Calculated properties

MGGAC gives potassium pentaselenide (space group C2/m, No. 12) (at a pressure of 4 GPa) a calculated smallest direct gap of 1.693 eV.
HSE06 gives the yttrium scandium indium nitride YScInN3 (space group Imm2, No. 44) (uniaxial strain ε = -0.75% along [001]) a calculated smallest direct gap of 2.788 eV.
HSE06 gives Cd7ZnSeTe7 (space group R3m, No. 160) ((0001) in-plane biaxial strain of +2%) a calculated smallest direct gap of 1.220 eV.
HSE06 predicts that Si2CN4 (space group Aea2, No. 41) (biaxially strained by -4.5% in the (010) plane, cell otherwise fixed) has a calculated smallest direct gap of 5.851 eV, a hole mass (harmonic mean over directions) of 1.783 m_e, an energy relative to the unstrained cell of 34.33 meV/atom and a mean in-plane stress, positive in tension of -9.334 GPa.
DD-RSH-CAM gives the indium tungsten oxide In6WO12 (space group R-3, No. 148) ((10-10) in-plane biaxial strain of +2.4%) a calculated smallest direct gap of 4.298 eV.
mBEEF predicts that the magnesium lead mercury telluride Mg2PbHg4Te7 (space group R3m, No. 160) (in the Mg2CdHg4Te7 lattice) has a calculated smallest direct gap of 0.161 eV.
HSE06+D3 gives C14H8Se2 (space group Pbca, No. 61) a calculated smallest direct gap of 3.433 eV and a hole mass (harmonic mean over directions) of 1.731 m_e.
HSE06 gives the barium strontium gallium oxide BaSrGa4O8 (space group P1, No. 1) (in the BaSrAl4O8 lattice) a calculated smallest direct gap of 4.969 eV.
optB88-vdW gives RbKCu4Cl4I2 (space group Pm, No. 6) a calculated smallest direct gap of 2.254 eV.
r2SCAN+D3(BJ) gives the copper cadmium mercury iodide Cu4CdHgI8 (space group Amm2, No. 38) a calculated smallest direct gap of 1.097 eV.
r2SCAN+D3(BJ) gives C16H22O8 (space group P-1, No. 2) (at a pressure of 3 GPa) a calculated smallest direct gap of 2.798 eV.
r2SCAN predicts that Zr2SnSSe5 (space group Cm, No. 8) (biaxially strained by +1.6% in the (001) plane, cell otherwise fixed) (remark: doubtful: the gap is so narrow that the bands may be crossed or inverted) has a calculated smallest direct gap of 0.549 eV.
PBE0 predicts that Al3In3Se2S4 (space group P1) has a calculated smallest direct gap of 1.735 eV.
HSE06 gives MgZn6Se5Te2 (space group R3m) (+1.6% biaxial strain in the (0001) plane, other dimensions held) a calculated smallest direct gap of 1.269 eV.
HSE06 gives KBrF6 (space group R-3m) a calculated smallest direct gap of 5.286 eV.
CAM-B3LYP gives Ga2SSe2 (space group C2/m, No. 12) a calculated smallest direct gap of 3.796 eV.